Simulation summary

| crystal | space group | case | method | remark | emission linewidth at 300 K for electron capture by the -1 charge state [eV] |
|---|---|---|---|---|---|
| strontium magnesium molybdate (Sr2MgMoO6) | I4/m | v_Sr | r²SCAN with HSE06 band edges | further charges may be stable | 0.62 |